Computed values

Calculations on Cr2BiAgO8 (I-4) with r2SCAN + spin-orbit coupling (remark: The undoped crystal's own electrons and holes change the coefficient by 10 μV/K or more up to 10¹⁹ per cm³ at 900 K, and the second set's often at heavier doping and lower temperature too. Those values hang on the gap, and on giving electrons and holes the same relaxation time. r2SCAN usually makes a gap too narrow. HSE06 gives these bands a gap of 2.28 eV; The holes are so heavy that they may hop rather than move in bands, which the calculation assumes) yield an intrinsic S_aa(900 K) of -553 μV/K and an undoped c-axis Seebeck coefficient at 900 K of -544 μV/K.